Computed values

Compound & Space group & System & Theory & Remark & Result \\
\hline
a 4-atom Pt cluster on bare RuO2(110) & - & unreacted with the surface & PBEsol & the same calculation in r2SCAN+rVV10 missed its lab check; the slab's magnetism may be an artefact & energy difference between heaped or upright and flat-lying structures (former minus latter) 0.21 eV \\
non-crystalline Ga-Zn oxide of metal composition Ga:Zn = 1:1 & - & O atom (bonded to 2 Ga and 1 Zn; to 3 Ga without the defect; 1.63 Å from the defect) at an O vacancy (charge +2; the missing O was bonded to 2 Ga and 1 Zn; nearest metals Ga at 2.0 Å, Ga at 2.1 Å, Zn at 2.1 Å, Ga at 2.2 Å and Ga at 3.2 Å) & HSE06 on r2SCAN geometries & such values missed their lab check; a learned potential made the glass; includes a lasting rearrangement of the glass & ¹⁷O quadrupolar coupling constant C_Q -4.27 MHz \\
dinickel silicide & Pnma & S trapped at a vacancy of Ni, energetically preferred Ni site, 8 Ni in the coordination shell of S, a single Si transferred to the Ni sublattice from its normal position & r2SCAN & - & net Bader charge of sulfur -0.67 e; volume of the S atom's Bader basin 13.0 Å3 \\
TiAl3 & I4/mmm & D022 structure, in shear on (001) along [010], other stresses relaxed & r2SCAN & - & shear component of the Cauchy stress at an imposed shear strain of 1.4% 1.47 GPa; shear component of the Cauchy stress at an imposed shear strain of 3.5% 3.66 GPa; shear component of the Cauchy stress at an imposed shear strain of 7% 7.18 GPa; shear component of the Cauchy stress at an imposed shear strain of 10.5% 10.4 GPa; shear component of the Cauchy stress at an imposed shear strain of 14% 13.1 GPa; shear component of the Cauchy stress at an imposed shear strain of 17.5% 15.1 GPa \\
α-cristobalite SiO2(101) with 4.9 single silanols per nm² & - & etch step (*O)SiF(CH3)2 + HF(g) → *OH + SiF2(CH3)2(g) (HF breaking the last Si-O back bond), 1.63 nm² cell & transition-state theory on rev-vdW-DF2//r2SCAN+rVV10 & r2SCAN+rVV10 missed its lab check on barriers & log10(r/s⁻¹) for barrier crossing per vacant site from the gas at 1 Torr and 25 °C -6.2; log10(r/s⁻¹) for barrier crossing per vacant site from the gas at 1 Torr and 250 °C -2.4; log10(r/s⁻¹) for barrier crossing per vacant site from the gas at 1 Torr and 600 °C -0.3; log10(k/s⁻¹) for barrier crossing from the adsorbed state at 25 °C -5.5; log10(k/s⁻¹) for barrier crossing from the adsorbed state at 250 °C 2.5; log10(k/s⁻¹) for barrier crossing from the adsorbed state at 600 °C 6.8 \\
zinc blende GeSi & F-43m & vacancy–oxygen complex (V$_{\mathrm{Ge}}$–O$_{\mathrm{i}}$), ordered alloy, total magnetic moment 0 μB for q = 0 and 1 μB for q = -1, metastable configuration for q = -1 & HSE06 & - & (0/−1) acceptor level above the valence band 0.65 eV; (0/−1) acceptor level below the conduction band 0.44 eV \\
the aqueous cleavage of the Si-N bond of Si(NH2)(OH)2-NH2 (a cluster model of silicon nitride) by H2PO4⁻ & - & 3 further explicit waters, etchant at 1 mol/L, an alternative to the lowest path found, associative path & LC-ωPBE-D3(BJ)/SMD//B3LYP-D4 & this method missed its lab check; ωB97M-V's Si-N barriers are far below those from measured etch rates & ΔG‡ at 25 °C (maximum rise in G from the reactants or any prior minimum) 27.7 kJ mol⁻¹ \\
β-Ga$_2$O$_3$:Se (C2/m, [Se] = 6.3×10²⁰ cm⁻³, on 1.11% of O sites) & - & neutral-dopant supercell, site adjacent to 3 Ga atoms (1 on tetrahedral sites), cell held at the pristine r2SCAN lattice, spin-orbit coupling omitted & r2SCAN & not checked against measurements & computed mean energy of the Se p level in the gap above the valence band edge 0.66 eV; computed lowest energy of the Se-derived p level in the gap, relative to the valence band maximum 0.55 eV; computed selenium p gap-level top above the VBM 0.76 eV; degree of filling of the selenium p level in the forbidden gap 100 %; Se share of the in-gap Se p level 35 % \\
amorphous phase of In-Ga-Zn-O with 5:1:6 cation stoichiometry & - & O atom (bonded to 2 In and 2 Zn at 1.94 to 2.25 Å), pristine, quenched model 7 & r2SCAN & such values missed their lab check; a learned potential made the glass & ¹⁷O quadrupolar coupling constant C_Q -3.30 MHz; electric-field-gradient (EFG) asymmetry η 0.63 \\
c-boron nitride & - & boron on the nitrogen site (B$_{\mathrm{N}}$), spin magnetic moments of 0 and 1 μB in charge states +2 and +1, respectively & HISS & a lower electronic state was found; the spin is unsure; such values missed their lab check & reorganization energy in charge state +2, from the optimized geometry of charge state +1 0.97 eV; Huang–Rhys factor in charge state +2, starting from the geometry of charge state +1 11; effective mode energy in charge state +2, one-dimensional +2/+1 configuration coordinate 81 meV; reorganization energy in charge state +1, from the optimized geometry of charge state +2 1.20 eV; Huang–Rhys factor in charge state +1, starting from the geometry of charge state +2 10; effective mode energy in charge state +1, one-dimensional +2/+1 configuration coordinate 113 meV \\
bare Ir(111) & - & ordered monolayer of the phosphonic acid C6H6F9O3P (R-PO(OH)2 → RPO3H* + ½ H2, R = 1H,1H,2H,2H-perfluorohexyl), 2.62 molecules per nm², 1 per cell & r2SCAN+rVV10 on rev-vdW-DF2 geometries & this kind of calculation missed its lab check; such changes were mostly too negative & work function shift ΔΦ on coating 0.11 eV \\
4H-silicon carbide & - & boron–oxygen complex (B$_{\mathrm{C}}$–O$_{\mathrm{C}}$), 4H polytype, charge 0, Cs symmetry, atom: the defect's B, with 4 Si as neighbours & PBEsol at r2SCAN's lattice & - & Einstein frequency along the stiffest axis (all other atoms fixed) 829 cm⁻¹ \\
hydrogenated amorphous carbon (a-C:H) with 36% H (modelled as C96H54) & - & reaction C-C + HBr → C-Br + H-C of one molecule with one C-C bond, at one 1.58 Å bond picked as typical, with the attacked C bonded to 2 H and 2 C, and the leaving C to 1 H and 3 C at angles of 101°, 106° and 113° to the bond & r2SCAN on r2SCAN+rVV10 geometries & not checked against measurements; the glass is a bond-switching model & relative energy ΔE of the reactant complex (free gas + empty glass = 0) 1.16 eV \\
decomposition of adsorbed CHC to adsorbed CH and adsorbed atomic carbon on Si/Ti-terminated Ti$_5$Si$_3$(0001) & - & - & harmonic transition-state theory on optB88-vdW//rev-vdW-DF2 & the same calculation in rev-vdW-DF2 missed its lab check on barriers; the program warned about an electronic state & log10 of the rate constant of the forward reaction in s⁻¹ at 200 °C -6.4; log10 of the rate constant of the forward reaction in s⁻¹ at 300 °C -2.9; log10 of the rate constant of the forward reaction in s⁻¹ at 400 °C -0.4 \\
interstitial hydrogen near the HfO$_2$/Si(001) heterointerface & - & 0.1 Å into the amorphous HfO2 from interface 2, the lower (001) face of Si against HfO2, bonded to 2 Si at charge +1, bonded to 1 Si at charge -1 & HSE06 & one site in one model; its rebonding leaves an atom further out short of a bond; this method missed its lab check & Fermi contact coupling of 29Si at the atom carrying the most spin, charge state 0 -246.9 MHz \\
bilayer of GaSe-type Ga2SSe (S-Ga-Ga-Se from the bottom) on HfS2 sliding from AbC AbbA to AbC BccB stacking & - & site order bottom to top, uppercase = anion, coherently strained layers & optB86b-vdW & not checked against measurements; sensitive to the choice of valence shells & interlayer binding energy (in AbC AbbA stacking) 20.44 meV/Å²; sliding barrier out of AbC AbbA stacking 22.01 meV per unit cell; ΔE$_{slide}$/A out of AbC AbbA stacking 1.910 meV/Å²; sliding barrier out of AbC BccB stacking 7.32 meV per unit cell; peak interlayer shear stress (out of AbC AbbA stacking) 406 MPa \\
diamond cubic silicon & - & arsenic–arsenic complex (As$_{\mathrm{Si}}$–As$_{\mathrm{Si}}$), spin magnetic moments of 1 and 0 μB in charge states +1 and 0, respectively & HSE06 & it has rearranged away from the named sites; the pair isn't bound at some charges; such values missed their lab check & reorganization energy in charge state +1, from the optimized geometry of charge state 0 0.77 eV; reorganization energy in charge state 0, from the optimized geometry of charge state +1 0.13 eV \\
gas-phase ion-pair formation e⁻ + Mg(NMe2)2 → Mg(NMe2)⁻ + NMe2⁺ (rearranged) + e⁻ & - & - & B2GP-PLYP-D3(BJ)//ωB97X-D3(BJ) & not checked against measurements & thermochemical reaction threshold ΔE(0 K) 7.49 eV \\
transition state of the gas-phase abstraction Al(CH3CH(CH3)O)(CH3)2 + F → Al(CH3CH(CH3)O)(CH2)(CH3) + HF & - & doublet pathway & ωB97X-D3(BJ) & - & absolute frequency of the imaginary mode 144 cm⁻¹; length of the additional Al-F bond between the two reactants 2.05 Å; MBO(Al–F) for the additional bond between reactants 1 and 2 0.38; overall charge on the first reactant's atoms by Hirshfeld (stockholder) partitioning 0.11 e; total spin population on the atoms of the first reactant 0.95 \\
amorphous phase of Al$_2$SiO$_5$ & - & reaction Si-O + HCl → Si-Cl + H-O of one molecule with one Si-O bond, lowest among the bonds of this kind examined & r2SCAN on r2SCAN+rVV10 geometries & the same calculation in r2SCAN+rVV10 missed its lab check on reaction energies; a learned potential made the glass; the search is unsure in glasses with a metal & product-state energy with the free molecule plus empty glass as the zero of energy (negative = more stable) 0.33 eV \\
In replacing Si near the interface of an amorphous SiO$_2$ layer on amorphous InGaZnO$_4$ & - & z = 5.5 Å into a-SiO$_2$ (z = 0 at interface 1), bonding neighbors: 4 O & HSE06 & one site in one model; shallow levels aren't counted & stable charge state at the a-InGaZnO$_4$ VBM 1 e; charge state of lowest formation energy at the conduction band minimum of amorphous InGaZnO$_4$ -1 e \\
non-crystalline In-Ga oxide of metal composition In:Ga = 3:1 & - & O atom (bonded to 4 In; 3.70 Å from the defect) at an O vacancy holding two H (charge +2; as one H on metal and a hydroxyl; the missing O was bonded to 4 In; nearest metals In at 2.2 Å, In at 2.2 Å, In at 2.2 Å, In at 2.7 Å and In at 3.8 Å) & r2SCAN & not checked against measurements; a learned potential made the glass; without the cell's charged background, about 0.2 eV higher per unit of positive charge; with the core hole its sign may differ & initial-state O 1s core-level binding energy shift relative to the O average in the defect-free film 0.07 eV; initial-state O 1s core-level binding energy shift relative to the same atom in the defect-free structure 0.05 eV \\
amorphous phase of ZrSiO$_4$ & - & reaction Zr-O + NH3 → Zr-NH2 + H-O of one molecule with one Zr-O bond, one representative bond of length 2.19 Å between the attacked Zr (bound to 7 O) and the departing O (bound to 1 Si and 2 Zr, at 102° and 105° to the bond) & r2SCAN+rVV10 & not checked against measurements; a learned potential made the glass; other bonds change too; the search is unsure in glasses with a metal; includes a lasting rearrangement of the glass & relative energy ΔE of the reactant complex (free gas + empty glass = 0) 0.23 eV \\
a free-standing (0001) film of 7 cation layers cut from wurtzite (P63mc) ZnO & - & 2×2 cell, with 2 × (OH⁻ added on the positive face and H⁺ added on the negative face), doped with 1 Ca for Zn per 36 Å² cell, dopants in the outermost cation layer at the polarization's positive face & r2SCAN+rVV10 & not checked against measurements; sensitive to the arrangement of H & Δ[E$_{vac}$(+P face) − E$_{vac}$(−P face)] on doping 0.41 eV \\
non-crystalline Ga-Zn oxide of metal composition Ga:Zn = 2:1 & - & Ga atom (with a share of the trapped electrons; neighbours O at 1.84, 1.91 and 1.95 Å; nearest metal Ga at 2.52 Å; 1.59 Å from the defect) at an O vacancy (charge 0; the missing O was bonded to 2 Ga and 1 Zn; nearest metals Ga at 1.5 Å, Ga at 1.6 Å, Zn at 2.4 Å, Zn at 3.1 Å and Ga at 3.2 Å) & r2SCAN & not checked against measurements; a learned potential made the glass; with the core hole its sign may differ & initial-state Ga 1s core-level binding energy shift relative to the Ga average in the defect-free film -0.04 eV; initial-state Ga 1s core-level binding energy shift relative to the same atom in the defect-free structure 0.05 eV \\
hydroxylated α-Al$_2$O$_3$(0001) with a bridging OH density of 15.3 nm⁻² & - & band of the Mo-Cl stretch of Cl bonded to Mo (3 modes per cell) at the reacting site after the step O-H* + MoCl5 → O-MoCl4* + HCl, computational cell 1.4 nm² in area & r2SCAN+rVV10 & the product may have lower forms & ⟨d⟩ of the stretching bonds 2.336 Å; Cartesian force constant of the bonded pair projected onto the bond axis 9.6 eV/Å² \\
slab of orthorhombic Hf$_{0.5}$Zr$_{0.5}$O$_2$ between the (001) faces of two tungsten electrodes, with a further 6.0 O atoms per square nanometre & - & O atom (bonded to 1 Al at 1.84 Å, 2 Zr at 2.12 to 2.29 Å and 1 W at 2.31 Å; bonded to the added Al; 1.4 Å outside the electrode's outer plane that the polarization points towards) at Al on W's site (0.6 Å outside the electrode's outer plane that the polarization points towards) in a stack & LAK ΔSCF on r2SCAN geometries & atoms' shifts narrowly missed their lab check; one small model of the interface; the stack has a lower, rebuilt form; the oxide's binding energies are probably too high & O 1s XPS peak position in binding energy (E$_F$ = 0, calibrated to one measured peak) 530.58 eV \\
polar orthorhombic (Pca21) ZrO2 with Lu on 6.25% of the cation sites and compensating vacancies on 1.56% of the O sites & - & clamped to the polar phase's (001) plane at 0% biaxial strain, in its own lowest orientation, one quasi-random Zr30Lu2O63 cell & r2SCAN+rVV10 & not checked against measurements & energy relative to the polar orthorhombic Pca2_1 film 0.0 meV per formula unit \\
wurtzite aluminum nitride & P6$_3$mc & substitutional iron impurity at the aluminum site (Fe$_{\mathrm{Al}}$), -1 charge state, spin-2, near-Cs symmetry & DD-PBE0 on HSE06 geometries & - & integrated spin density summed over all Al sites 0.09 electrons; integrated spin density summed over all Fe sites 3.61 electrons; integrated spin density summed over all N sites 0.30 electrons \\
amorphous phase of In-Ga-Zn-O with 1:4:1 cation stoichiometry & - & O atom (neighbours Ga at 1.80 Å (which has 4 O), Ga at 2.03 Å (3 O), In at 2.11 Å (5 O); 3.17 Å from the defect) at an O vacancy (charge 0; the missing O was bonded to 1 In and 3 Ga; nearest metals Ga at 1.5 Å, Ga at 2.0 Å, Ga at 2.4 Å, In at 2.5 Å and Ga at 3.2 Å) & LAK with a full core hole on r2SCAN geometries & such values missed their lab check; a learned potential made the glass & E$_{onset}$(with defect) − E$_{onset}$(without defect) for the same atom's O K-edge absorption -0.96 eV; E$_{centroid}$(with defect) − E$_{centroid}$(without defect) for the same atom's O K-edge absorption 0.00 eV \\
reaction CO2* → CO* + O* on Ru/Si-terminated CsCl-type RuSi(110) precovered with 6.2 CO per nm² & - & slab area 0.97 × 10⁻¹⁴ cm² per cell & harmonic transition-state theory on optB88-vdW//rev-vdW-DF2 & the same calculation in rev-vdW-DF2 missed its lab check on clean surfaces' barriers & log10 of the rate constant of the forward reaction in s⁻¹ at 200 °C 8.0; log10 of the rate constant of the forward reaction in s⁻¹ at 300 °C 8.5; log10 of the rate constant of the forward reaction in s⁻¹ at 400 °C 8.9; log10 k$_b$ (s⁻¹ per site, unit coverages) at 300 °C 2.8 \\
cubic yttria & - & interstitial oxygen (O$_{\mathrm{i}}$), spin magnetic moments of 0 and 1 μB in charge states +2 and +1, respectively & HISS & one vibration describes it poorly; from an extrapolated curve; such values missed their lab check & Huang–Rhys factor in charge state +2, starting from the geometry of charge state +1 38 \\